Computed values

dissociation of adsorbed Mo(C$_6$H$_6$) into adsorbed Mo and adsorbed C$_6$H$_6$ on the Mo(321) surface at an initial oxygen coverage of 16.2 atoms/nm², 1.11 nm² cell by RPBE//rev-vdW-DF2 (remark: this method puts whole depositions too far uphill; an adsorbed state may be short-lived) => surface reaction energy ΔE, each adsorbate in its own cell 1.80 eV
monoclinic ZrO2 (space group P21/c), Ge on Zr's site next to Ge on Zr's site, charge 0, atom: Ge with 6 O at 1.87 to 2.28 Å, part of the defect by HSE06 ΔSCF on r2SCAN geometries (remark: such values missed their lab check) => Ge 2p XPS chemical shift vs. Ge on the Zr site (q = 0) -0.12 eV
reaction Ru(PF$_3$)$_2$* → Ru(PF$_3$)* + PF$_3$* on the Ru/Si termination of CsCl-type RuSi(110) precovered by Si at 14.4 per nm², 0.97 nm² cell by r2SCAN+rVV10//rev-vdW-DF2 (remark: the same calculation in rev-vdW-DF2 missed its lab check on clean surfaces' barriers; the barrier may be too high, as the path starts above the reactants' lowest state; the surface itself rearranges; the clean surface was searched harder than the layer; it binds differently on the clean surface; the clean surface's value is doubtful) => coverage-induced shift of the transition-state energy from its clean-surface value, both relative to the gas phase -0.84 eV
CdSe (space group P63mc), S on Se's site at the I2 stacking fault on (0001), charge 0, relative to its site in the bulk by HSE06 on r2SCAN geometries (VASP) (remark: not checked against measurements) => segregation energy E$_{seg}$ (negative if favorable) in locally cubic stacking, 0.4 Å from the fault center on the anion-face side 0.007 eV, site energy at 3.1 Å from the fault center toward the cation face (cubic stacking) 0.006 eV, site energy E$_{site}$ in hexagonal (ABA) stacking at a distance of 4.0 Å from the central plane of the fault in the anion-face direction 0.002 eV
Si$_{0.5}$Ge$_{0.5}$(100)-(2×1) with one H on each dimer atom, then H replaced by F at 4.9 per nm², recoil ejection of Ge from the surface, kick along the outward normal to the Ge atom, which has 2 Ge-Si and 1 Ge-Ge bonds to the surface and lies 2.62 Å below the highest atom, 1.22 nm² cell at 0 K by r²SCAN (remark: not checked against measurements) => frozen-geometry removal energy E$_{rem}$ of neutral Ge 5.70 eV
the reaction SiH2I2* → SiHI2* + H* on Si-terminated tetragonal MoSi2(112) precovered with 6.5 Br per nm², 1.24 nm² cell by optB88-vdW//rev-vdW-DF2 (remark: the same calculation in rev-vdW-DF2 missed its lab check on clean surfaces' barriers; the layer has a lower arrangement that the search missed; the surface itself rearranges; the layer rearranges into a higher form than its reference, and a lower one may exist) => E$_a$,app (from the gas-phase reactant) 1.00 eV
amorphous Ga-Zn-O with Ga:Zn = 1:5, O atom (bonded to 1 Ga and 2 Zn; 3.59 Å from the defect) at an O vacancy holding one H (charge -1; as H on metal; the missing O was bonded to 4 Zn; nearest metals Zn at 1.6 Å, Zn at 1.8 Å, Zn at 2.1 Å, Zn at 2.3 Å and Zn at 3.1 Å) by r²SCAN (remark: not checked against measurements; a learned potential made the glass; it may ionize in a larger cell; metals trap two of the electrons, and in HSE06 such forms are almost never as stable as charge +1; without the cell's charged background, about 0.2 eV higher per unit of positive charge; with the core hole its sign may differ) => initial-state contribution to the O 1s binding energy shift from the average over O atoms in the defect-free film -0.11 eV, defect-induced initial-state shift in the O 1s binding energy of the same atom 0.13 eV
interstitial-type O defect near the boundary of non-crystalline Al$_2$O$_3$ on non-crystalline In$_3$GaZn$_2$O$_8$, 0.3 Å into the amorphous Al2O3 from interface 1, bonded to 3 Al at charge 0, bonded to 3 Al + 1 In at charge -2 by TASK (remark: one site in one model; shallow levels aren't counted; the defect moves or rebonds away from this site) => energetically favored charge state with the Fermi level at the top of the valence band of amorphous In$_3$GaZn$_2$O$_8$ 0.00 e, stable charge state with the Fermi level at the conduction band minimum of a-In$_3$GaZn$_2$O$_8$ -2 e
amorphous In-Ga-Zn oxide (In:Ga:Zn = 10:1:1), In atom (neighbours O at 2.11, 2.15, 2.18, 2.19, 2.20 and 2.30 Å; nearest metal In at 3.16 Å; 5.14 Å from the defect) at an O vacancy holding one H (charge 0; as H on metal; the missing O was bonded to 2 In and 1 Ga; nearest metals In at 2.1 Å, Ga at 2.2 Å, In at 2.4 Å, Zn at 3.8 Å and In at 3.9 Å) by r²SCAN (remark: not checked against measurements; a learned potential made the glass; it may ionize in a larger cell; this method's Ga and In couplings were 30 to 70% too small in two measured radicals; the isotropic part lacks core polarization; this form is never the stable one in HSE06) => isotropic ¹¹⁵In HFCC 62.5 MHz, ¹¹⁵In hyperfine interaction along the principal axis of weakest coupling 61.2 MHz, principal hyperfine parameter A$_{ii}$ of ¹¹⁵In (second largest in magnitude) 61.8 MHz, largest-magnitude principal value of the ¹¹⁵In hyperfine tensor 64.5 MHz
the aqueous cleavage of the Ge-Ge bond of Ge(GeH3)(OH)2-GeH3 (a cluster model of germanium) by water, 2 further explicit waters, in pure water, an alternative to the lowest path found, direct path with no adduct by LC-ωPBE-D3(BJ)/SMD//B3LYP-D4 (remark: this method missed its lab check; ωB97M-V's barriers for Ge and SiGe are far above those from measured etch rates) => ΔG‡ at 25 °C (maximum rise in G from the reactants or any prior minimum) 164.2 kJ mol⁻¹
scandium nitride (ScN) (space group Fm$\bar{3}$m), (211) face, 15.6 Å slab, with a stepped cut in a cell of 6.36 × 7.79 Å, for the Sc atom 0.92 Å below the outermost atom by r²SCAN (remark: may depend on the slab's thickness) => partial charge from Bader analysis 1.75 e, d$_{min}$(Sc-N) 1.988 angstrom
gas-phase dissociative ionization e⁻ + Sb(OH)(OiPr)2 → Sb(OH)(OiPr)⁺ + OiPr + 2 e⁻ by ωB97M-V//ωB97X-D3(BJ) (remark: not checked against measurements) => thermochemical threshold E$_{th}$(0 K) 10.37 eV